Simulation summary

## Ca3Mg4Ga4 [Immm, no. 71]
r²SCAN results
magnetic moment: 0.00 μ_B/atom

## Zr3O2 [R-3c, no. 167]
r²SCAN results
magnetic moment: 0.00 μ_B/atom

## ZnGeBiAs [R3m, no. 160]
r²SCAN+rVV10 results
magnetic moment: 0.00 μ_B/atom

## Y5As2Se [Pnma, no. 62]
r²SCAN+rVV10 results
magnetic moment: 0.00 μ_B/atom

## Sr2TaMoO6 [I4/m, no. 87]
r²SCAN+rVV10 results
magnetic moment: 0.00 μ_B/atom

## PtCrSbO6 [P42nm, no. 102]
HSE results
magnetic moment: 0.00 μ_B/atom

## Mg2InTaO6 [R3, no. 146]
r²SCAN+rVV10 results
magnetic moment: 0.00 μ_B/atom

## PbSnSe2 [R-3m, no. 166]
r²SCAN+rVV10 results
magnetic moment: 0.00 μ_B/atom

## Sm3BiO6 [Ia-3]
r²SCAN+rVV10 results
remark: 4f moments left out
magnetic moment: 0.00 μ_B/atom

## PrB12 [Fm-3m]
r²SCAN results
remark: 4f moments left out
magnetic moment: 0.00 μ_B/atom

## MoCr2MnAl2 [P4mm, no. 99]
r²SCAN results
magnetic moment: 0.19 μ_B/atom

## double perovskite Ba2MnMoO6 [Fm-3m, no. 225]
r²SCAN+U results
magnetic moment: 0.00 μ_B/atom

## MgB2C2 [I4/mcm]
HSE results
magnetic moment: 0.00 μ_B/atom

## Ti2Ir3Si4 [Cmce, no. 64]
r²SCAN results
magnetic moment: 0.00 μ_B/atom

## Ca3HgN [Pm-3m, no. 221]
r²SCAN results
magnetic moment: 0.00 μ_B/atom

## HfWO4 [P2/c, no. 13]
r²SCAN+rVV10 results
remark: the magnetic order is undecided
magnetic moment: 0.00 μ_B/atom

## MgZn2N2 [P-3m1, no. 164]
r²SCAN results
magnetic moment: 0.00 μ_B/atom

## Ba5Nb2O10 [Cmc21]
r²SCAN results
magnetic moment: 0.00 μ_B/atom

## ZnPt3O6 [Cmmm]
r²SCAN results
magnetic moment: 0.00 μ_B/atom

## Nb3Cr3N [Fd-3m]
r²SCAN results
magnetic moment: 0.10 μ_B/atom

## padmaite (BiPdSe)
r²SCAN+rVV10 results
magnetic moment: 0.00 μ_B/atom

## LaBO3 [Pnma, no. 62]
r²SCAN+rVV10 results
magnetic moment: 0.00 μ_B/atom

## HfNi6Si4 [P-6m2, no. 187]
r²SCAN results
magnetic moment: 0.00 μ_B/atom

## CeAg3Te3 [R-3, no. 148]
r²SCAN+rVV10 results
remark: the magnetic order is undecided
magnetic moment: 0.00 μ_B/atom

## CuHg2AlS4 [I-4, no. 82]
HSE results
magnetic moment: 0.00 μ_B/atom

## Zr10C9 [C2/c, no. 15]
r²SCAN results
magnetic moment: 0.00 μ_B/atom

## ordered GeTe0.5Se0.5 [R-3m, no. 166]
r²SCAN results
magnetic moment: 0.00 μ_B/atom

## K3Nb(O2)4 [I-42m, no. 121]
r²SCAN results
magnetic moment: 0.00 μ_B/atom

## TiVIr2 [Cmcm, no. 63]
r²SCAN results
magnetic moment: 0.00 μ_B/atom

## Sc7V8MoO32 [C2, no. 5]
r²SCAN results
remark: the magnetic order is undecided
magnetic moment: 0.06 μ_B/atom

## Sc5C [R-3m, no. 166]
r²SCAN results
remark: the magnetic order is undecided
magnetic moment: 0.39 μ_B/atom

## Li6Cu7 [R-3m]
r²SCAN results
magnetic moment: 0.00 μ_B/atom